Computed values

Ta2WMoP4 in P-6m2, Nb substituting for Ta, 1 in 8 by GGA-PBEsol -> density of electronic states g(E) within roughly 0.4 eV on either side of the Fermi level 0.413 states/eV per atom
Pd2In3 in P-3m1, Ti substituting for In (11-fold site), 11.1% Ti doping by HSE -> density of electronic states g(E) within roughly 0.4 eV on either side of the Fermi level 0.308 states/eV per atom
Zr5Ge3N in P63/mcm by HSE -> density of electronic states g(E) within roughly 0.4 eV on either side of the Fermi level 0.350 states/eV per atom, G_H 106.7 GPa, Young's modulus (Voigt–Reuss–Hill average) 260.8 GPa, elastic stiffness coefficient c11 320.8 GPa, elastic stiffness coefficient c12 93.82 GPa, elastic stiffness coefficient c13 73.11 GPa
CuO in P42/mmc, Ge substituting for O, 5% Ge doping by GGA-PBEsol -> density of electronic states g(E) within roughly 0.4 eV on either side of the Fermi level 0.510 states/eV per atom
Mg4Pd5Bi4 in R3m by MS-B86bl -> density of electronic states g(E) within roughly 0.4 eV on either side of the Fermi level 0.350 states/eV per atom
K2ZrTaO6 in Fm-3m by HSE -> density of electronic states g(E) within roughly 0.4 eV on either side of the Fermi level 0.392 states/eV per atom
Zr6MnIn2 in P-62m, neutral vacant Zr site (14-fold site), calculated in a cell of 27 atoms by LDA -> density of electronic states g(E) within roughly 0.4 eV on either side of the Fermi level 1.063 states/eV per atom
ScAlGe in P4/nmm, neutral Al-on-Ge antisite, calculated in a cell of 24 atoms by r²SCAN -> density of electronic states g(E) within roughly 0.4 eV on either side of the Fermi level 0.468 states/eV per atom
La4Te7 in Cmm2, Br substituting for Te (5-fold site), 1 in 21 by r²SCAN -> density of electronic states g(E) within roughly 0.4 eV on either side of the Fermi level 0.171 states/eV per atom
MgNbZn2 in P4/mmm by optPBE-vdW -> density of electronic states g(E) within roughly 0.4 eV on either side of the Fermi level 0.363 states/eV per atom
WTiMo2Te8 in P-6m2, I substituting for Te (site 1 of 4), 1-in-24 replacement by r²SCAN -> density of electronic states g(E) within roughly 0.4 eV on either side of the Fermi level 0.346 states/eV per atom
Sr6NiPt in P312 by r2SCAN+rVV10 (remark: doubtful: the average over energy may be far from the value at the Fermi level itself, and can even change the other way) -> density of electronic states g(E) within roughly 0.4 eV on either side of the Fermi level 0.641 states/eV per atom
Co3Ni8 in C2/m by HSEsol -> density of electronic states g(E) within roughly 0.4 eV on either side of the Fermi level 0.368 states/eV per atom, spin polarization near the Fermi level -45.40 %, largest local spin magnetic moment μ_spin 2.139 Bohr magnetons
SrW4O12 in Im-3m by optB88-vdW -> density of electronic states g(E) within roughly 0.4 eV on either side of the Fermi level 0.142 states/eV per atom
TaW2 in I4/mmm, neutral N interstitial, calculated in a cell of 27 atoms by optB88-vdW -> density of electronic states g(E) within roughly 0.4 eV on either side of the Fermi level 0.387 states/eV per atom
Fe3Al in Fm-3m, Cu substituting for Al, 1 in 8 by r²SCAN -> density of electronic states g(E) within roughly 0.4 eV on either side of the Fermi level 0.739 states/eV per atom, spin polarization near the Fermi level -55.23 %, net μ_spin per cell 60.92 Bohr magnetons, largest local spin magnetic moment μ_spin 2.797 Bohr magnetons
Sc2GeN in R-3m, neutral Ge-on-N antisite, calculated in a cell of 28 atoms by TM -> density of electronic states g(E) within roughly 0.4 eV on either side of the Fermi level 0.295 states/eV per atom
TaCo in P21/m by GGA-PBEsol -> density of electronic states g(E) within roughly 0.4 eV on either side of the Fermi level 0.665 states/eV per atom
LaPd6Bi in P4/mmm by HSE03 -> density of electronic states g(E) within roughly 0.4 eV on either side of the Fermi level 0.306 states/eV per atom
Mo3SnS7Te in P3m1, Sb substituting for Mo (site 1 of 3), 16.7% Sb doping by r²SCAN -> density of electronic states g(E) within roughly 0.4 eV on either side of the Fermi level 0.127 states/eV per atom
AlB2-type HfB2, Ir substituting for Hf, 1-in-8 replacement by LDA -> density of electronic states g(E) within roughly 0.4 eV on either side of the Fermi level 0.203 states/eV per atom
HfZr4C2N3 in I4mm by r²SCAN -> density of electronic states g(E) within roughly 0.4 eV on either side of the Fermi level 0.255 states/eV per atom
TiCu2Al in Fm-3m, Hf substituting for Cu, 1 in 16 by r2SCAN+D3(BJ)-ATM+SOC -> density of electronic states g(E) within roughly 0.4 eV on either side of the Fermi level 0.502 states/eV per atom
LaY2Cu2Al7 in C2/m, neutral La-on-Cu antisite, 36-atom cell by GGA-PBEsol -> density of electronic states g(E) within roughly 0.4 eV on either side of the Fermi level 0.440 states/eV per atom
Ta7NbC8 in P2/m by HSE12s -> density of electronic states g(E) within roughly 0.4 eV on either side of the Fermi level 0.265 states/eV per atom
Ni3GeSe4 in I-42m, neutral interstitial Se, calculated in a cell of 32 atoms by mBEEF (remark: doubtful: the cells may differ in a second way, such as a distortion that only some of them made, so their differences needn't come from the stated change) -> density of electronic states g(E) within roughly 0.4 eV on either side of the Fermi level 0.577 states/eV per atom
ordered Sn0.25Ge1.75Te in Cm by LDA -> density of electronic states g(E) within roughly 0.4 eV on either side of the Fermi level 0.228 states/eV per atom
AgIn4 in I4/mmm, neutral vacant In site (next to 4 Ag and 8 In), calculated in a cell of 25 atoms by LDA (remark: doubtful) -> density of electronic states g(E) within roughly 0.4 eV on either side of the Fermi level 0.431 states/eV per atom
Sr2Zn3Al4Si in P-4m2, neutral H interstitial, 30-atom cell by AM05 -> density of electronic states g(E) within roughly 0.4 eV on either side of the Fermi level 0.304 states/eV per atom
YAl6 in P4/nbm, neutral interstitial Y, calculated in a cell of 28 atoms by GGA-PBEsol -> density of electronic states g(E) within roughly 0.4 eV on either side of the Fermi level 0.394 states/eV per atom
NbVW2 in F-43m, Fe substituting for W (next to 4 V and 4 W), 25% Fe doping by SCAN+rVV10 -> density of electronic states g(E) within roughly 0.4 eV on either side of the Fermi level 0.612 states/eV per atom
HfTa5C6 in C2/m by HSE (remark: doubtful) -> density of electronic states g(E) within roughly 0.4 eV on either side of the Fermi level 0.226 states/eV per atom